First-principles data

Calculations on an O atom (bonded to 2 Ga and 1 Zn; 2.69 Å from the defect) at an O vacancy (charge 0; the missing O was bonded to 3 Ga; nearest metals Ga at 1.5 Å, Ga at 1.7 Å, Ga at 2.4 Å, Ga at 3.1 Å and Ga at 3.4 Å) in amorphous Ga-Zn mixed oxide with a molar Ga-to-Zn ratio of 5:1 with r²SCAN (remark: not checked against measurements; a learned potential made the glass; with the core hole its sign may differ) yield an initial-state contribution to the O 1s binding energy shift from the average over O atoms in the defect-free film of -0.28 eV and an O 1s BE shift (initial state only, same atom, defective minus pristine) of -0.06 eV.
Calculations on an O atom (bonded to 2 In and 2 Ga; 3.71 Å from the defect) at interstitial H (charge -1; as a hydroxyl; nearest metals Ga at 2.5 Å, Ga at 2.6 Å, In at 2.8 Å, Ga at 2.8 Å and Ga at 3.6 Å) in amorphous In-Ga-Zn oxide (In:Ga:Zn = 1:4:1) with r²SCAN (remark: not checked against measurements; a learned potential made the glass; metals trap two of the electrons, and in HSE06 such forms are almost never as stable as charge +1; without the cell's charged background, about 0.2 eV higher per unit of positive charge; with the core hole its sign may differ) yield an initial-state contribution to the O 1s binding energy shift from the average over O atoms in the defect-free film of 0.39 eV and an O 1s BE shift (initial state only, same atom, defective minus pristine) of 0.01 eV.
Calculations on an O atom (bonded to 2 In and 1 Ga; to 2 In, 1 Ga and 1 Zn without the defect; 2.73 Å from the defect) at an O vacancy holding two H (charge 0; as two H on metals; the missing O was bonded to 2 In, 1 Ga and 1 Zn; nearest metals In at 2.0 Å, Ga at 2.3 Å, Zn at 2.6 Å, In at 2.6 Å and Zn at 3.5 Å) in InGaZnO<sub>4</sub> (amorphous, low density, 4.75 g/cm³) with r²SCAN (remark: not checked against measurements; a learned potential made the glass; includes a lasting rearrangement of the glass; with the core hole its sign may differ) yield an initial-state contribution to the O 1s binding energy shift from the average over O atoms in the defect-free film of 0.53 eV and an O 1s BE shift (initial state only, same atom, defective minus pristine) of 0.04 eV.
With r²SCAN, we obtain for an O atom (bonded to 1 Ga and 2 Zn; 3.26 Å from the defect) at an O vacancy (charge +2; the missing O was bonded to 1 Ga and 3 Zn; nearest metals Ga at 2.0 Å, Zn at 2.1 Å, Zn at 2.6 Å, Zn at 2.7 Å and Ga at 3.2 Å) in amorphous Ga-Zn mixed oxide with a molar Ga-to-Zn ratio of 1:5 (remark: not checked against measurements; a learned potential made the glass; without the cell's charged background, about 0.2 eV higher per unit of positive charge; with the core hole its sign may differ) an initial-state contribution to the O 1s binding energy shift from the average over O atoms in the defect-free film of 0.24 eV and an O 1s BE shift (initial state only, same atom, defective minus pristine) of 0.41 eV.
Calculations on an O atom (bonded to 3 In; 3.73 Å from the defect) at interstitial H (charge +1; as a hydroxyl; nearest metals Ga at 2.3 Å, In at 2.6 Å, In at 2.7 Å, In at 2.9 Å and In at 2.9 Å) in a-InGaZnO (In:Ga:Zn = 2:3:1) with r²SCAN (remark: not checked against measurements; a learned potential made the glass; without the cell's charged background, about 0.2 eV higher per unit of positive charge; with the core hole its sign may differ) yield an initial-state contribution to the O 1s binding energy shift from the average over O atoms in the defect-free film of -0.30 eV and an O 1s BE shift (initial state only, same atom, defective minus pristine) of 0.24 eV.
Calculations on an O atom (bonded to 2 In and 2 Zn; 3.26 Å from the defect) at an O vacancy holding one H (charge -1; as H on metal; the missing O was bonded to 2 In and 2 Zn; nearest metals In at 2.0 Å, Zn at 2.0 Å, In at 2.1 Å, Zn at 2.3 Å and Ga at 3.4 Å) in amorphous In-Ga-Zn oxide (In:Ga:Zn = 2:1:2) with r²SCAN (remark: not checked against measurements; a learned potential made the glass; it may ionize in a larger cell; metals trap two of the electrons, and in HSE06 such forms are almost never as stable as charge +1; without the cell's charged background, about 0.2 eV higher per unit of positive charge; with the core hole its sign may differ) yield an initial-state contribution to the O 1s binding energy shift from the average over O atoms in the defect-free film of 0.05 eV and an O 1s BE shift (initial state only, same atom, defective minus pristine) of -0.10 eV.